First-principles data

PET-MAD-S 1.6 (machine-learned potential) run on Ta4NbV3W4Mo4 (No. 38) finished: transverse wave speed c_T in a polycrystalline solid = 2.231 km s⁻¹, Debye temperature (elastic) = 295.6 K
HSE06 run on ordered BaMnAl0.5In2.5 (No. 139) (remark: not the ground state; doubtful) finished: transverse wave speed c_T in a polycrystalline solid = 1.919 km s⁻¹, Debye temperature (elastic) = 206.3 K
r²SCAN run on ordered Sn0.6Ge0.4 (No. 74) finished: transverse wave speed c_T in a polycrystalline solid = 2.331 km s⁻¹, Debye temperature (elastic) = 247.6 K
MACE-MPA-0 (machine-learned potential) run on W3SeO12 (No. 5) finished: transverse wave speed c_T in a polycrystalline solid = 3.399 km s⁻¹, Debye temperature (elastic) = 493.4 K
GGA-PBEsol run on ScIn2N3 (No. 71) finished: transverse wave speed c_T in a polycrystalline solid = 3.815 km s⁻¹, Debye temperature (elastic) = 549.9 K
GGA-PBEsol run on Rh4CuNiAl6 (No. 12) finished: transverse wave speed c_T in a polycrystalline solid = 3.087 km s⁻¹, Debye temperature (elastic) = 439.1 K
PET-MAD-S 1.6 (machine-learned potential) run on ordered Ba0.5Sr0.5AuAs0.5P0.5 (No. 20) finished: transverse wave speed c_T in a polycrystalline solid = 1.973 km s⁻¹, Debye temperature (elastic) = 222.6 K
GGA-PBEsol run on BiNbO4 (C2/c) finished: transverse wave speed c_T in a polycrystalline solid = 2.677 km s⁻¹, Debye temperature (elastic) = 380.1 K